DFT results

At the GGA-PBEsol level, cubic PbHfO3 shows a m_e* of 0.26 m0.
According to GGA-PBEsol, Pb2HgZnS4 [Cm] has a m_e* of 0.22 m0.
At the mBJ level, HfZrSnSiO8 [Pmmm] shows a m_e* of 0.67 m0.
According to RPBE, In2Al3P3As2 [R3m] has a m_e* of 0.10 m0.
According to GGA-PBEsol, In2AlGaAs4 [P3m1] (external pressure of 6 GPa) has a m_e* of 0.05 m0.
According to GGA-PBEsol, Li4NCl [R-3m] (-1% (0001) biaxial strain) has a m_e* of 0.42 m0.
At the GGA-PBEsol level, BaCa2P2 [Cmc2_1] shows a m_e* of 0.35 m0.
At the DFT-LDA level, Pb2BiTaO6 [Fm-3m] shows a m_e* of 0.31 m0.
According to LAK, KLaZr2O6 [I-42m] (-3.6% (001) biaxial strain) has a m_e* of 1.06 m0.
At the GGA-PBE level, BaSnHfTiO6 [F-43m] (remark: doubtful) shows a m_e* of 0.74 m0.
At the r²SCAN+rVV10 level, SnCO4 [Cc] shows a m_e* of 0.57 m0.
At the GGA-PBEsol level, Zr2SiN4 [Pm] (remark: doubtful) shows a m_e* of 0.75 m0.
According to DFT-LDA, MoSeS [P-6m2] (+1.5% (0001) biaxial strain) has a m_e* of 0.74 m0.
According to GGA-PBE, tetragonal WO3 [P4/ncc] (remark: doubtful) has a m_e* of 0.26 m0. In experiments on WO3 (P21/c), the electron mass is 0.9 m_e (298 K, approximate value).
At the DFT-LDA level, Mg2CdZn2O5 [R3m] (biaxially strained by +2.25% in the (10-10) plane, cell otherwise fixed) shows a m_e* of 0.16 m0.
According to GGA-PBEsol, CdZn4Se5 [R3m] (-1.5% (0001) biaxial strain) has a m_e* of 0.08 m0.
According to GGA-PBEsol, SnWO5 [Pm] (remark: doubtful) has a m_e* of 0.47 m0.
At the GGA-PBEsol level, SnSi4C5 [P3m1] shows a m_e* of 0.41 m0.
According to DFT-LDA, ScTaO4 [P-4m2] (external pressure of 2.5 GPa) (remark: doubtful) has a m_e* of 0.61 m0.
According to r²SCAN+D3(BJ), Al5PAs4 [R3m] has a m_e* of 0.32 m0.
According to DFT-LDA, Mg2SnO3 [P-3m1] has a m_e* of 0.49 m0.
At the GGA-PBEsol level, YLuSi2O7 [C2] shows a m_e* of 0.49 m0.
At the GGA-PBE level, Pb2TiSnO6 [Pmm2] (+1.5% (100) biaxial strain) shows a m_e* of 0.58 m0.
At the r²SCAN level, CdSn2GeO4 [Cm] shows a m_e* of 0.86 m0.
At the GGA-PBEsol level, W3MoS4Se4 [P3m1] shows a m_e* of 0.53 m0.
At the r²SCAN+D3(BJ) level, Cs2Ge2Cl3Br3 [Cm] (external pressure of 2 GPa) shows a m_e* of 0.09 m0.
At the PBE+D3(BJ) level, GaAlN2 [P3m1] ([0001] axis strained uniaxially by +2%) shows a m_e* of 0.24 m0.
At the GGA-PBE level, double perovskite Ba2YNbO6 ([111] axis strained uniaxially by +1.5%) (remark: doubtful) shows a m_e* of 0.69 m0.
At the AM05 level, ordered inverse spinel Mg2TiO4 (biaxially strained by -4.5% in the (001) plane, cell otherwise fixed) shows a m_e* of 2.46 m0.
According to r²SCAN, In3P2As [I-4m2] has a m_e* of 0.05 m0.
According to GGA-PBEsol, Cs4HfPbCl12 [R-3m] has a m_e* of 0.83 m0.
According to LAK, AgInClBr [Amm2] has a m_e* of 0.44 m0.